Calculated properties

Compound & Symmetry & Case & Theory & Remark & Result \\
\hline
dititanium nitride & P4₂/mnm & cleavage fracture on (100) planes, anti-rutile-type structure, cut between atomic planes 0.46 Å apart, with Ti outermost on both sides & RPBE on rescaled r2SCAN geometries & not checked against measurements & relaxed cleavage energy (sum over both faces, 1×1 cell) 5.05 J m-2; unrelaxed work of separation (both surfaces combined) 5.74 J m-2; critical stress σc for rigid cleavage, estimated at the r²SCAN peak-stress opening 32.4 GPa \\
copper & Fm3̄m & cleavage fracture on a (111) plane decorated with Al_Cu substitutional defects, 1 Al per 2 primitive in-plane unit cells (planar density 9.04 × 10¹⁴ cm⁻²), electrically neutral cell, fracture plane between layers initially 2.06 Å apart & RPBE on rescaled r2SCAN geometries & not checked against measurements & relaxed W_sep (total for the two surfaces) 2.03 J m-2 \\
yttrium & P6₃/mmc & cleavage fracture on (112̄0) planes, cut across the 1.84 Å interlayer gap & r2SCAN+rVV10 on r2SCAN geometries & not checked against measurements & relaxed cleavage energy (sum over both faces, 1×1 cell) 2.40 J m-2; unrelaxed work of separation (both surfaces combined) 2.47 J m-2; critical stress σc for rigid cleavage, estimated at the r²SCAN peak-stress opening 9.69 GPa \\
iridium & Fm3̄m & cleavage fracture on a (111) plane decorated with Ag_Ir substitutional defects, 1 Ag per 4 primitive in-plane unit cells (planar density 3.91 × 10¹⁴ cm⁻²), electrically neutral cell, fracture plane between layers initially 2.22 Å apart & RPBE on rescaled r2SCAN geometries & not checked against measurements & relaxed W_sep (total for the two surfaces) 3.40 J m-2 \\
niobium & Im3̄m & cleavage fracture on (111) planes, cut across the 0.95 Å interlayer gap & r2SCAN & not checked against measurements; r2SCAN probably overstates the clean faces' magnetism & relaxed cleavage energy (sum over both faces, 1×1 cell) 5.02 J m-2; unrelaxed work of separation (both surfaces combined) 5.58 J m-2; critical cleavage stress σc for rigid separation 30.1 GPa; opening displacement at peak traction 0.87 Å; unrelaxed work of separation per bond broken 0.55 eV \\
chromium disilicide & P6₂22 & cleavage fracture on (0001) planes, C40 structure, cleaved between layers 2.10 Å apart, both surfaces terminated by Cr and Si & PBEsol on rescaled r2SCAN geometries & not checked against measurements & relaxed cleavage energy (sum over both faces, 1×1 cell) 4.34 J m-2; unrelaxed work of separation (both surfaces combined) 4.64 J m-2; critical stress σc for rigid cleavage, estimated at the r²SCAN peak-stress opening 37.5 GPa \\
SrO & Fm-3m & cleavage on the (100) plane, cut between atomic planes 2.58 Å apart, with Sr and O outermost on both sides & PBEsol on rescaled r2SCAN geometries & not checked against measurements & relaxed cleavage energy (sum over both faces, 1×1 cell) 1.13 J m-2; unrelaxed work of separation (both surfaces combined) 1.183 J m-2; critical stress σc for rigid cleavage, estimated at the r²SCAN peak-stress opening 9.09 GPa \\
silicon carbide & P6₃mc & cleavage fracture on (0001) planes, 6H polytype, cleaved between atomic layers 1.89 Å apart, giving one Si-terminated and one C-terminated surface & r2SCAN & not checked against measurements; may depend on the slab's thickness & relaxed cleavage energy (sum over both faces, 1×1 cell) 6.97 J m-2; unrelaxed work of separation (both surfaces combined) 7.48 J m-2; unrelaxed work of separation per bond broken 3.83 eV \\
CuZn & Pm3̄m & cleavage fracture on (111) planes, cleaved with a step, in-plane cell dimensions 4.13 × 7.15 Å & r2SCAN+rVV10 on r2SCAN geometries & not checked against measurements; may depend on the slab's thickness & relaxed work of separation W_sep for the lowest-energy structure found with r2SCAN (both surfaces combined) 3.64 J m-2 \\
rhodium & Fm3̄m & cleavage fracture on a (111) plane decorated with Hf_Rh substitutional defects, 1 Hf per 4 primitive in-plane unit cells (planar density 4.0 × 10¹⁴ cm⁻²), electrically neutral cell, fracture plane between layers initially 2.19 Å apart & PBEsol on rescaled r2SCAN geometries & not checked against measurements; may be of another magnetic state & relaxed W_sep (total for the two surfaces) 4.87 J m-2 \\
aluminum nitride & F4̄3m & cleavage fracture on (100) planes, cleaved with a step, in-plane cell dimensions 6.18 × 6.18 Å & HSE06 on r2SCAN geometries & not checked against measurements; may be of another magnetic state; may depend on the slab's thickness & relaxed work of separation W_sep for the lowest-energy structure found with r2SCAN (both surfaces combined) 7.69 J m-2 \\
scandium & P6₃/mmc & cleavage fracture on (112̄0) planes, cut across the 1.67 Å interlayer gap & PBEsol on rescaled r2SCAN geometries & not checked against measurements & relaxed cleavage energy (sum over both faces, 1×1 cell) 2.76 J m-2; unrelaxed work of separation (both surfaces combined) 2.85 J m-2; critical stress σc for rigid cleavage, estimated at the r²SCAN peak-stress opening 12.4 GPa \\
gallium nitride & F4̄3m & cleavage fracture on (110) planes, cleavage across an interplanar gap of 1.59 Å, exposing Ga and N atoms on each side & PBEsol on rescaled r2SCAN geometries & not checked against measurements & relaxed cleavage energy (sum over both faces, 1×1 cell) 3.88 J m-2; unrelaxed work of separation (both surfaces combined) 4.92 J m-2; critical stress σc for rigid cleavage, estimated at the r²SCAN peak-stress opening 37.4 GPa \\
magnesium & P6₃/mmc & cleavage fracture on (011̄2) planes, cleaved with a step, in-plane cell dimensions 3.17 × 15.06 Å & r2SCAN & not checked against measurements & relaxed work of separation W_sep for the lowest-energy structure found with r2SCAN (both surfaces combined) 1.57 J m-2 \\
beryllium oxide & P6₃mc & cleavage fracture on (101̄0) planes, wurtzite-type, cleavage plane between layers spaced 1.56 Å apart, exposing beryllium and oxygen on each face & r2SCAN+rVV10 on r2SCAN geometries & not checked against measurements & relaxed cleavage energy (sum over both faces, 1×1 cell) 3.29 J m-2; unrelaxed work of separation (both surfaces combined) 5.27 J m-2; critical stress σc for rigid cleavage, estimated at the r²SCAN peak-stress opening 42.1 GPa \\
Mo & Im-3m & cleavage through a sheet of Li on Mo sites in the (100) plane, 2.52 Li per nm² or 1 per 4 primitive cells of the plane, neutral cell, cut between atomic planes 1.58 Å apart & r2SCAN+rVV10 on r2SCAN geometries & not checked against measurements; r2SCAN probably overstates the clean faces' magnetism & relaxed W_sep (total for the two surfaces) 6.40 J m-2 \\
zinc telluride & F4̄3m & cleavage fracture on (100) planes, cleaved with a step, in-plane cell dimensions 6.12 × 6.12 Å & r2SCAN+rVV10 on r2SCAN geometries & not checked against measurements; the clean faces are a reconstruction, which may need heat to form; may depend on the slab's thickness & relaxed work of separation W_sep for the lowest-energy structure found with r2SCAN (both surfaces combined) 1.129 J m-2 \\